Simulation summary

crystal  case  theory  remark  result
clean TiN(100) surface  H2O adsorbed on a full inhibitor layer of trimethoxy(propyl)silane (bound by Si(nPr)(OMe)3 → SiC5H13O2* + CH3O*; 1.7 per nm²), cell footprint 1.78 nm²  r2SCAN+rVV10  -  Δμz of the cell on adsorption, with z along the outward normal and positive meaning positive end outward -0.01 e Å; work-function shift on adsorption 0.01 eV; ZPE correction to the adsorption energy 0.10 eV; harmonic adsorption entropy at 250 °C and 1 bar -158 J/(mol K)
hydroxylated monoclinic HfO2(-111), with 2.3 terminal OH and 2.3 bridging OH per nm²  MoOCl4 adsorbed, 1.31 nm² cell  r2SCAN+rVV10  includes a surface proton's move; the adsorbed molecule has a nearly broken bond  Δμz of the cell on adsorption, with z along the outward normal and positive meaning positive end outward -0.40 e Å; ZPE correction to the adsorption energy 0.03 eV